First-principles data

hybrid DFT (HSE06) gives a-InGaZnO4 with interstitial O (at a site where it rests at charge 0 as a peroxide ion, with O bonded to Ga at 1.84 Å, In at 2.18 Å, and O bonded to Zn at 1.98 Å, Zn at 2.02 Å, Fermi level at the conduction band minimum, against ½O2) (remark: a learned potential made the glass; not checked against measurements, and a related check on crystals missed; a single hole may be bound too weakly; one site in one model) an energy of formation for charge state -1 of 0.39 eV.
HSE06 on r2SCAN geometries gives an O atom (bonded to 1 In, 1 Ga and 2 Zn; 3.95 Å from the defect) at an O vacancy holding one H (charge -1; as H on metal; the missing O was bonded to 1 In, 1 Ga and 1 Zn; nearest metals Ga at 1.7 Å, In at 2.1 Å, Zn at 2.5 Å, Ga at 2.9 Å and Ga at 3.1 Å) in amorphous InGaZnO_x (In/Ga/Zn molar ratio 1/2/1) (remark: such values missed their lab check; a learned potential made the glass; it may ionize in a larger cell; metals trap two of the electrons, and in HSE06 such forms are almost never as stable as charge +1) a nuclear quadrupole coupling constant C_Q of ¹⁷O of -2.03 MHz.
transition-state theory on HSE06-D3(BJ)//r2SCAN+rVV10 gives the reaction C2H3O2* + H* → AcOH at a full inhibitor layer of acetic acid (bound by AcOH + NH2* → C2H3O2* + NH3; 4.3 per nm²) on amorphous Si3N4 with 4.3 NH2 and 4.3 NH per 100 Å² of surface (1.16 nm² cell) (remark: r2SCAN+rVV10 missed its lab check on layers' densities and losses; its edge-sharing tetrahedra may be unusually reactive; one patch of a glass that a learned potential made; the slab has a lower form) an Arrhenius activation energy for desorption of the gaseous product at 250 °C of 2.12 eV and a log10 of the first-order rate constant for desorption of the gaseous product in s⁻¹ at 250 °C of -2.1.
r2SCAN+rVV10 predicts that the reaction [C5H7O2]* + HfCp2Me2 → Me* + [C5H7O2]Hf(C5H5)2Me* (HfCp2Me2 = bis(cyclopentadienyl)dimethylhafnium) at a full inhibitor layer of acetylacetone (enol) (bound by Hacac → C5H7O2* + ½ H2; 2.7 per nm²) on clean W(110) surface (1.48 nm² cell) (remark: an unconfirmed saddle) has a QTAIM charge of the reacting W atom at the transition state of 0.08 e, a QTAIM charge of the reacting O atom at the transition state of -1.26 e, a QTAIM charge of the reacting Hf atom at the transition state of 2.22 e and a QTAIM charge of the reacting C atom at the transition state of -0.41 e.